Calculated properties

Si(100)-(2×1), with one H on each dimer atom, band of the bend of SiH bonded to three Si (10 modes per cell) at the reacting site before the step Si-H* + MoCl5 → Si-MoCl4* + HCl, 1.2 nm² cell
functional: GGA-PBEsol
remark: not checked against measurements; rough, from few k-points
infrared band strength per cell, summed over the two in-plane axes: 2900 km/mol

α-cristobalite SiO2(101) with 4.9 NH2 per nm², band of the symmetric N-H stretch of hydrogen-bonded NH2 bonded to Si (one mode per cell) at the reacting site after the step N-H* + Hf(NEtMe)4 → N-Hf(NEtMe)3* + HNEtMe, 1.6 nm² cell
functional: GGA-PBEsol
remark: not checked against measurements; one of several forms of this termination; the product may have lower forms; rough, from few k-points
infrared band strength per cell, summed over the two in-plane axes: 210 km/mol